DFT results

HSE06 hybrid DFT predicts that the (100) facet of Co5Ni2Rh (Pmmn) (4.0 Å thick layer) (remark: doubtful: the cells may be in different spin or electronic states, so their differences needn't come from the stated change) has a N(E) within ~0.2 eV of EF of 0.280 states/eV per atom, a degree of spin polarisation around EF of -25.79 % and a maximum spin magnetic moment on a single atom of 2.175 μB.
vdW-DF3-opt1 gives the (110) surface of Ca2LaCu (P4mm) (5.1 Å film) a N(E) within ~0.2 eV of EF of 1.022 states/eV per atom.
r2SCAN meta-GGA gives Co2Mo3RuSi3 (P3m1) a N(E) within ~0.2 eV of EF of 0.593 states/eV per atom.
r2SCAN meta-GGA gives the (101) surface of Ti2Rh4Ni2B (I4/mmm) (4.4 Å film) a N(E) within ~0.2 eV of EF of 1.301 states/eV per atom.
SCAN+rVV10 gives the (101) facet of Ir2Mo (I4_1/amd) (7.6 Å thick layer) a N(E) within ~0.2 eV of EF of 0.997 states/eV per atom.
DFT-LDA gives the (100) facet of TeZr2 (C2/m) (22.8 Å thick layer) a N(E) within ~0.2 eV of EF of 0.940 states/eV per atom.
r²SCAN+D3(BJ)+SOC gives CuGeSr (P-6m2) a N(E) within ~0.2 eV of EF of 0.564 states/eV per atom and a mean Fermi speed of 5.115 10⁵ m/s.
GGA-PBEsol predicts that the (100) facet of AgHfZr (P4/nmm) (6.2 Å thick layer) has a N(E) within ~0.2 eV of EF of 1.121 states/eV per atom.
GGA-PBEsol predicts that the (001) surface of Cr6Rh5Pt (Immm) (16.7 Å film) (remark: doubtful) has a N(E) within ~0.2 eV of EF of 1.240 states/eV per atom and a degree of spin polarisation around EF of 5.53 %.
GGA-PBEsol predicts that the (10-10) surface of RuAl6Si2 (P-62m) (5.8 Å film) has a N(E) within ~0.2 eV of EF of 0.321 states/eV per atom.
BEEF-vdW gives the (110) surface of Hf3TaNi2 (Fmm2) (4.4 Å film) a N(E) within ~0.2 eV of EF of 1.351 states/eV per atom.
HSE06 hybrid DFT predicts that CaGaRh2Si (I4mm) has a N(E) within ~0.2 eV of EF of 0.321 states/eV per atom.